We ran vdW-DF-C09 on Al8P3As2Sb3 (space group Pm) (remark: doubtful: it includes the strain energy of another functional's geometry) and found that its formation energy is -0.35 eV/atom.